Q: What does PBEsol give for Ta₂LuLaO₈ (C2, no. 5)?
A: The directionally averaged hole effective mass (harmonic mean) is 1.971 m_0, the Hill shear modulus is 68.33 GPa, the isotropic Young's modulus in the Voigt–Reuss–Hill (VRH) scheme is 178.9 GPa, the highest zone-center phonon frequency of the computed cell is 798.0 1/cm, the formation energy referenced to the C2/c phases of LuTaO₄ and LaTaO₄ is 19.57 meV atom⁻¹ and the Poisson's ratio from the Hill-averaged bulk and shear moduli is 0.309.

Task: estimate the r²SCAN+D3(BJ)-ATM result for CaLiBO₃ (P1̄, no. 2) (remark: doubtful).
Answer: directionally averaged hole effective mass (harmonic mean) 3.587 m_0

Task: estimate the r2SCAN result for SrB₂C₂ (I4/mcm, no. 140).
Answer: directionally averaged hole effective mass (harmonic mean) 0.517 m_0 and highest zone-center phonon frequency of the computed cell 1249 1/cm

Task: estimate the mBEEF result for ZnPb₂Cd₂Se₅ (R3m, no. 160) (remark: doubtful).
Answer: directionally averaged hole effective mass (harmonic mean) 0.470 m_0

Q: What does PBEsol give for Bi4S3OCl4 (P3m1)?
A: The directionally averaged hole effective mass (harmonic mean) is 0.698 m_0.

Q: What does r2SCAN give for CaOF (C2/m) (remark: doubtful)?
A: The directionally averaged hole effective mass (harmonic mean) is 7.779 m_0.

Q: What does PBEsol give for KBO₂ (I4̄2d, no. 122)?
A: The directionally averaged hole effective mass (harmonic mean) is 1.514 m_0, the Hill shear modulus is 61.52 GPa, the isotropic Young's modulus in the Voigt–Reuss–Hill (VRH) scheme is 162.8 GPa, the elastic constant C11 is 309.3 GPa and the elastic constant C12 is 67.98 GPa.

Q: What does rVV10 give for AlPSnS (P3m1, no. 156)?
A: The directionally averaged hole effective mass (harmonic mean) is 0.300 m_0, the Hill shear modulus is 20.03 GPa, the isotropic Young's modulus in the Voigt–Reuss–Hill (VRH) scheme is 50.30 GPa, the elastic constant C11 is 100.8 GPa and the elastic constant C12 is 25.81 GPa.

Task: estimate the r²SCAN+SOC result for Al5N2PAs2 (Cm).
Answer: directionally averaged hole effective mass (harmonic mean) 0.450 m_0

Task: estimate the mBJ result for BaZrPb2O6 (P4mm) (remark: doubtful).
Answer: directionally averaged hole effective mass (harmonic mean) 0.692 m_0

Q: What does PBEsol+SOC give for Zr₂HfS₃Se₃ (P3m1, no. 156)?
A: The directionally averaged hole effective mass (harmonic mean) is 0.261 m_0.

Q: What does r²SCAN+rVV10 give for Ba3Bi2Se6 (R-3m)?
A: The directionally averaged hole effective mass (harmonic mean) is 0.617 m_0.

Task: estimate the r²SCAN+D3(BJ) result for Nb₂MgO₆ (Amm2, no. 38) (remark: doubtful).
Answer: directionally averaged hole effective mass (harmonic mean) 2.464 m_0

Task: estimate the PBEsol+D3(BJ) result for Al₂PBi (Pmc2₁, no. 26) (remark: doubtful: the gap is so narrow that the bands may be inverted).
Answer: directionally averaged hole effective mass (harmonic mean) 0.240 m_0

Task: estimate the LDA result for InB₃N₄ (Cm, no. 8) (remark: doubtful).
Answer: directionally averaged hole effective mass (harmonic mean) 0.923 m_0

Q: What does LDA give for AgYOSe (R3̄m, no. 166)?
A: The directionally averaged hole effective mass (harmonic mean) is 0.946 m_0.

Q: What does r2SCAN give for AlZnPTe (R3m, no. 160)?
A: The directionally averaged hole effective mass (harmonic mean) is 0.285 m_0.

Task: estimate the r2SCAN result for Li2SiSe3 (Imm2).
Answer: directionally averaged hole effective mass (harmonic mean) 0.875 m_0

Task: estimate the mTASK result for KTl2AlF6 (Fm-3m).
Answer: directionally averaged hole effective mass (harmonic mean) 1.381 m_0

Task: estimate the LDA result for PbSr₂O₄ (I4/mmm, no. 139).
Answer: directionally averaged hole effective mass (harmonic mean) 1.391 m_0

Task: estimate the mBJ result for BeAl2SiAs4 (I-42m).
Answer: directionally averaged hole effective mass (harmonic mean) 0.297 m_0

Q: What does PBEsol give for Na6OSI2 (Fm-3m)?
A: The directionally averaged hole effective mass (harmonic mean) is 1.032 m_0, the Hill shear modulus is 15.57 GPa, the isotropic Young's modulus in the Voigt–Reuss–Hill (VRH) scheme is 38.96 GPa, the elastic constant C11 is 54.24 GPa and the elastic constant C12 is 12.00 GPa.

Q: What does PBEsol give for Ba2CN2F2 (P-3m1) (remark: doubtful: two programs disagree under PBEsol)?
A: The directionally averaged hole effective mass (harmonic mean) is 6.324 m_0.

Task: estimate the PBEsol result for AlAgSTe (I2₁2₁2₁, no. 24).
Answer: directionally averaged hole effective mass (harmonic mean) 0.475 m_0